{"formula": "amorphous-phase InGaZnO4", "case": "O atom (bonded to 1 Ga and 2 Zn; 3.46 Å from the defect) at interstitial H (charge -1; as a hydroxyl; nearest metals Zn at 2.5 Å, Ga at 2.6 Å, Ga at 2.6 Å, Zn at 2.7 Å and In at 3.0 Å)", "xc": "r2SCAN", "remark": "such values missed their lab check; a learned potential made the glass; it may ionize in a larger cell; metals trap two of the electrons, and in HSE06 such forms are almost never as stable as charge +1; includes a lasting rearrangement of the glass; the sign means little, as η is near 1", "quadrupole coupling C_Q of ¹⁷O [MHz]": -2.74, "field-gradient asymmetry η": 0.93}